1. amorphous oxide with a metal composition of In:Ga:Zn = 1:1:4, Zn atom (neighbours O at 1.90, 1.95, 2.02 and 2.41 Å; nearest metal Zn at 2.74 Å; 3.15 Å from the defect) at an O vacancy holding one H (charge 0; as H on metal; the missing O was bonded to 4 Zn; nearest metals Zn at 1.5 Å, Zn at 2.3 Å, Zn at 2.9 Å, Zn at 3.1 Å and Zn at 3.2 Å): LAK on r2SCAN geometries (remark: a learned potential made the glass; it may ionize in a larger cell; this form is never the stable one in HSE06) integrated s spin density within the atom's PAW sphere 0.006 electrons, spin-up minus spin-down p occupancy of the atom's PAW sphere 0.005 electrons, atomic d spin population ρ$_{d}$ within the PAW radius 0.014 electrons
2. one N atom replacing one O atom in amorphous In-Ga-Zn oxide (In:Ga:Zn atomic ratio 3:1:1), charge 0, with N bonded to Ga at 2.00 Å, In at 2.25 Å, In at 2.27 Å, In at 2.41 Å: r2SCAN (remark: a learned potential made the glass) Bader partial charge on that nitrogen -1.26 e
3. parallel bilayer of MoSe2 on WSe2 sliding from AbA BcB to AbA CaC stacking, sites lettered from the bottom, anions in capitals, strained to a common lattice: LDA (remark: not checked against measurements; the LDA lacks long-range dispersion) interlayer binding energy (in AbA BcB stacking) 12.90 meV/Å²
4. GaP (F$\bar{4}$3m, no. 216), S substituting for P at an intrinsic stacking fault (ISF) on (111), charge +1: r2SCAN (VASP) net atomic charge of S from Bader analysis, site nearest the fault plane -0.9 e, closest sulfur–gallium contact at the position nearest the plane of the fault 2.458 Å, distance of the S atom from its nominal position when occupying the site nearest the fault plane 0.00 Å, Q$_{Bader}$(S), far from the fault -0.9 e, shortest S–Ga bond length far from the fault 2.457 Å, off-center displacement of S far from the fault 0.00 Å
5. zinc-blende ZnS(110), with one H2S for each top Zn, a third of them split into SH and H, reaction S-H* + SiMe3(NMe2) → S-SiMe3* + HNMe2 (first ligand exchange), 1.22 nm² cell: r2SCAN+rVV10 (remark: this method missed its lab check on barriers; a barrierless path may exist; a higher saddle may lie on the way; a lower path may exist; the reference surface relaxed to a lower form; the saddle covers only a later part of the step) E$_{act}$, measured from the start of the reaction coordinate 2.86 eV, apparent barrier referenced to separated reactants 1.89 eV, E$_{b}$,rev referenced to the adsorbed products 1.01 eV, overall barrier height, largest energy difference between any state and a later, higher one, counting desorption 2.86 eV
6. gaseous Rh(acac)(cod), name: (acetylacetonato)(1,5-cyclooctadiene)rhodium: binary-encounter-Bethe (BEB) theory on Hartree-Fock orbitals with an ωB97M-V threshold (remark: not checked against measurements; Hartree-Fock's electronic state may differ from DFT's) total electron impact ionisation cross-section at 50 eV 36.0 Å², total electron impact ionisation cross-section at 70 eV 38.7 Å², total electron impact ionisation cross-section at 100 eV 38.2 Å², total electron impact ionisation cross-section at 200 eV 30.9 Å², total electron impact ionisation cross-section at 500 eV 18.4 Å², total electron impact ionisation cross-section at 1000 eV 11.3 Å²
7. Co (P63/mmc), cleavage through a sheet of Fe on Co sites in the (0001) plane, 4.78 Fe per nm² or 1 per 4 primitive cells of the plane, neutral cell, cut between atomic planes 1.98 Å apart: PBEsol largest site magnetic moment with the two halves pulled rigidly apart by 2.2 Å 2.67 μB, max. atomic magnetic moment (rigid cleavage, fully separated) 2.66 μB
8. otherwise H-passivated Si(110) surface, reaction SiH2Cl2(g) → SiH2Cl* + Cl* (dissociative adsorption; SiH2Cl goes to the Ge atom and Cl to the Si atom) at two bonded surface atoms (bare Si and bare Ge), 1.25 nm² cell: HSE06-D3(BJ)//r2SCAN+rVV10 (remark: not checked against measurements) adsorption energy of the reactant before it reacts (negative values mean binding) -0.51 eV, reaction energy with the separated reactants as the zero of energy, to the product -2.24 eV
9. product complex of the gas-phase protolysis RhCp(CO)2 + CH3OH → Rh(CH3O)(CO)2 + CpH, singlet: ωB97X-D3(BJ) scissile Rh–C bond distance 2.33 Å, MBO(Rh–C) for the bond broken during the reaction 0.70, scissile H–O bond distance 4.61 Å, MBO(H–O) for the bond broken during the reaction 0.00, Rh–O distance (bond formed in the reaction) 1.96 Å, MBO(Rh–O) for the bond formed during the reaction 0.60
10. Ga dangling bond (back-bonds to two As and one O) near Al$_{2}$O$_{3}$ on In$_{0.5}$Ga$_{0.5}$As(001) with a cation-terminated surface, 0.5 Å into the In0.5Ga0.5As from interface 2, the lower cation-terminated (001) face of In0.5Ga0.5As against Al2O3, total charge 0, reaction: Ga-H + HF → Ga-F + H2: RPBE + transition-state theory with a kT/h prefactor (remark: one path at one site in one model; not checked against measurements) log10 of the ZPE-corrected reverse rate constant in s⁻¹ at 125 °C 3.4, log10 of the ZPE-corrected reverse rate constant in s⁻¹ at 400 °C 7.5
11. intermediate of the gas-phase addition Ta((CH3)3CN)(N(CH3)2)3 + BH3 → TaH(BH2NC(CH3)3)(N(CH3)2)3, singlet, with both the old and the new bonds: ωB97M-V//ωB97X-D3(BJ) (remark: not checked against measurements) enthalpy relative to the separated reactants at 298 K -171.5 kJ mol⁻¹
12. reaction of HBr with InCl$_{2}$(NH$_{2}$)(H$_{2}$O) in water to give NH$_{3}$ and InBrCl$_{2}$(H$_{2}$O), undissociated molecules at 1 mol/L in pure water, no explicit solvent: DLPNO-CCSD(T)/CBS//B3LYP-D4 plus ωB97M-V/SMD solvation (remark: checked against only a few measurements) ΔG at 25 °C -51.7 kJ mol⁻¹
13. amorphous RuO$_{2}$ film on Ru(0001) bearing 3.8 OH/nm² (model of the native oxide on Ru), reaction [C2H3O2]* + Ru(tmm)(CO)3 → [C2H3O2]Ru(tmm)(CO)2* + CO (Ru(tmm)(CO)3 = tricarbonyl(trimethylenemethane)ruthenium) at a full inhibitor layer of acetic acid (bound by AcOH + OH* → C2H3O2* + H2O; 3.8 per nm²), less one molecule per cell,, 1.57 nm² cell, gas at 10 Pa: transition-state theory on optB88-vdW//r2SCAN+rVV10 (remark: not checked against measurements; an unconfirmed saddle; its electronic state is in doubt; one patch of a glass that a learned potential made; the reference layer relaxed to a lower form; with estimated vibrations) log k (base 10, k in s⁻¹) for the surface reaction from the adsorbed state at 250 °C -8.0
14. gas-phase dissociation B(OEt) → B + OEt: CCSD(T)//ωB97X-D3(BJ) (remark: not checked against measurements; a structure keeps a stray imaginary mode) bond dissociation energy at 0 K 6.19 eV
15. Ga(C$_{6}$H$_{15}$N)Cl$_{3}$(s) (C$_{6}$H$_{15}$N = CCN(CC)CC in SMILES notation), molecular crystal, space group Pna21, 4 formula units per primitive cell, hypothetical packing copied from the Al analogue, an ordered model of a disordered crystal: rev-vdW-DF2 d$_{avg}$(Ga–Cl) 2.191 Å, d$_{avg}$(Ga–N) 2.050 Å, closest approach of chlorine and hydrogen atoms in different molecules 2.73 Å, closest approach of carbon and hydrogen atoms in different molecules 2.83 Å, closest approach of hydrogen atoms in different molecules 2.31 Å, closest approach of gallium and carbon atoms in different molecules 4.14 Å
16. gas-phase ion-pair formation e⁻ + n-C4F9 → 1-C4F8⁺ + F⁻ + e⁻, parent molecule: nonafluorobutyl radical: ωB97M-V//ωB97X-D3(BJ) (remark: not checked against measurements) thermochemical onset at 0 K 9.32 eV
17. dried a-SiO$_{2}$ with strained, exposed Si sites and 1.4 free OH/nm², reaction O-H* + AsH3 → O-AsH2* + H2, 1.45 nm² cell, gas at 10 Pa: transition-state theory on r2SCAN+rVV10 (remark: this method missed its lab check on sticking probabilities; one patch of a glass that a learned potential made; the slab has a lower form; with estimated vibrations) log10 of the forward prefactor in s⁻¹ at 250 °C, with the adsorbed state as the initial state 12.4, log k (base 10, k in s⁻¹) for the surface reaction from the adsorbed state at 250 °C -11.8
18. the aqueous conversion of [Ce(OH)(H2O)7]³⁺ (dodecahedral, singlet) to [Ce(OH)(H2O)6]³⁺ (pentagonal bipyramidal, singlet), balanced by liquid water: ωB97M-V/SMD//B3LYP-D4 with no outer waters (remark: not checked against measurements) change in standard Gibbs free energy at 25 °C 13.5 kJ mol⁻¹
19. ZnSe, Cr in an interstitial position: r2SCAN with HSE06 band edges (remark: a lower state may be missing; less sure for a partly filled d or f shell; the host's gap may be too narrow) (+2/+1) thermodynamic transition level above the valence band edge 0.74 eV, (+2/+1) thermodynamic transition level below the conduction band edge 1.68 eV
20. Si, defect pair of F in an interstitial position and a substitutional Pt impurity, charge 0, spin 1/2, about Cs symmetry, nucleus: Pt with 4 Si at 2.25 to 2.35 Å, part of the defect and with the most spin: DD-PBE0 on HSE06 geometries (remark: transition-metal guests' couplings missed their lab check; sensitive to the k-mesh; the orbital term is left out, and may be large) ¹⁹⁵Pt dipolar hyperfine constant A$_{dip}$ (A$_{∥}$ = A$_{iso}$ + 2A_dip) 251 MHz
21. rhombohedral GeTe, O substituting for Te: r2SCAN+rVV10 QTAIM charge of the O atom with the defect in the 0 charge state -1.25 e
22. fully strained Al$_{0.25}$Ga$_{0.75}$N on (0001) GaN, Al atom (bonded to 1 H at 1.76 Å and 4 N at 1.93 to 2.00 Å; bonded to the added H; 0.9 Å into the Al0.25Ga0.75N from the interface at the N face (000-1) of GaN) at interstitial H (charge -1; 0.3 Å into the Al0.25Ga0.75N from the interface at the N face (000-1) of GaN) in a stack: HSE06 ΔSCF (remark: atoms' shifts narrowly missed their lab check; one small model of the interface; the alloy is an ordered stand-in; the frozen core made Al's shifts 12% off in test molecules) Al 2p core-level shift relative to the same atom in the defect-free structure -0.63 eV
23. ZnO (P6$_{3}$mc, no. 186), Cu replacing Zn at the I$_{1}$ fault, (0001) plane,, charge -1: r2SCAN (remark: the charge may not stay on the guest) net atomic charge of Cu from Bader analysis, site nearest the fault plane 0.87 e, shortest interatomic distance from Cu at the site adjacent to the fault plane (closest site) 2.005 Å, Q$_{Bader}$(Cu), far from the fault 0.89 e, distance between Cu and its closest neighboring atom, far from the fault 1.989 Å
24. gaseous Mo(NEtMe)5: PBE0-D3(BJ) molecular dipole moment 1.55 D, energy of the highest occupied molecular orbital -4.29 eV, calculated HOMO-LUMO energy gap 2.90 eV, ZPE correction to the electronic energy 1452.0 kJ mol⁻¹, standard-state entropy at 298 K 793 J/(mol K), calculated harmonic wavenumber of the strongest IR absorption band 1017 cm^-1